With rev-vdW-DF2, we obtain for the band of the O-H stretch of OH bonded to Hf and Si (one mode per cell) at the reacting site after the step O-H* + Hf(NEt2)4 → O-Hf(NEt2)3* + HNEt2 on hydroxylated (101) face of α-cristobalite SiO2 with 4.9 OH nm⁻² present as single silanols (1.6 nm² cell) (remark: not checked against measurements; the product may have lower forms) an integrated IR absorption intensity per cell, polarised along the surface normal of 18 km/mol.
Calculations on an O vacancy next to 2 substitutional N on 2 neighboring O sites, near the interface of amorphous La2O3 on amorphous SiO2 (1.8 Å into the amorphous La2O3 from interface 1) with hybrid DFT (HSE06) (remark: one site in one model; involves a charge at which two N have bonded as N2 or its anion; the defect moves or rebonds away from this site) yield a net spin magnetic moment in charge state +2 of 0.00 μ_B.
With LAK ΔSCF on r²SCAN geometries, we obtain for an In atom (neighbours O at 2.08, 2.12, 2.18, 2.23 and 2.62 Å; H at 1.84 Å; nearest metal In at 2.96 Å; 1.84 Å from the defect) at an O vacancy holding one H (charge +1; as H on metal; the missing O was bonded to 3 In; nearest metals In at 2.1 Å, In at 2.2 Å, In at 2.9 Å, In at 3.7 Å and In at 3.7 Å) in amorphous In-Ga-Zn oxide (In:Ga:Zn = 4:1:1) (remark: not checked against measurements; a learned potential made the glass; without the cell's charged background, about 0.2 eV higher per unit of positive charge) an In 3d core-level binding energy shift relative to the In average in the defect-free film of 0.00 eV.
Calculations on an In atom (with a share of the trapped electrons; neighbours O at 2.23, 2.34, 2.36 and 2.60 Å; nearest metal In at 3.09 Å; 1.5 Å from the defect) at an O vacancy with one H 4.4 Å away (charge -1; as H on metal; the missing O was bonded to 3 In; the metals nearest to the vacant site are In at 1.5 Å, In at 2.2 Å, Ga at 2.5 Å, In at 2.7 Å and In at 3.5 Å) in a-In–Ga–Zn–O with cation ratio In:Ga:Zn = 3:1:2 with r²SCAN ΔSCF (remark: not checked against measurements; a learned potential made the glass; it may ionize in a larger cell; metals trap two of the electrons, and in HSE06 such forms are almost never as stable as charge +1; includes a lasting rearrangement of the glass; without the cell's charged background, about 0.2 eV higher per unit of positive charge) yield an In 3d core-level binding energy shift relative to the In average in the defect-free film of -0.31 eV.
With r²SCAN+rVV10, we obtain for polar orthorhombic (Pca21) HfO2 with Mg on 6.25% of the cation sites and Nb on 12.5% of the cation sites (stress-free, one quasi-random Hf26Nb4Mg2O64 cell) (remark: not checked against measurements) an orientationally averaged ε∞ of 4.89.
With PW6B95-D3(BJ)//ωB97X-D3(BJ), we obtain for the gas-phase protolysis Ta((CH3)3CN)(N(CH3)2)3 + HCOOH → Ta((CH3)3CN)(N(CH3)2)2(HCOO) + HN(CH3)2 (remark: the same calculation in ωB97M-V missed its lab check on transition metals' reaction enthalpies) an enthalpy of reaction at 298 K of -82.5 kJ mol⁻¹.
Calculations on gaseous Zn(NH2) (name: amidozinc) with binary-encounter-Bethe (BEB) theory on G0W0 levels//ωB97X-D3(BJ) (remark: not checked against measurements) yield an E(σ_max) for electron-impact ionization of 82 eV.
With ωB97M-V/C-PCM//B3LYP-D4, we obtain for the aqueous cleavage of the Zr-O bond of Zr(OH)3-OZr(OH)3 (a cluster model of ZrO2) by HF (4 further explicit waters, etchant at 1 mol/L, a path on which the metal first binds the new group) (remark: this method missed its lab check; includes the metal's uptake of water; the metal may hold too few waters; forms with a further bridge, which can be much lower, were left out) a Gibbs free energy of the reactant complex relative to the separated reactants at 25 °C of -130.5 kJ mol⁻¹, a free energy of the Zr–F bond-forming transition state TS1 relative to the isolated reactants at 25 °C of -91.4 kJ mol⁻¹, a free-energy difference at 25 °C (first intermediate, with the bond intact and a non-water entering group attached to the metal, minus separated reactants) of -177.9 kJ mol⁻¹, a relative Gibbs energy of TS2 (2 H transfers, 25 °C, separated reactants = 0) of -140.3 kJ mol⁻¹, a G(INT2) − G(separated reactants) at 25 °C (bond intact, new non-aqua ligand on the metal) of -186.8 kJ mol⁻¹ and a Gibbs free energy of TS3 (2 H transfers) relative to the separated reactants at 25 °C of -119.5 kJ mol⁻¹.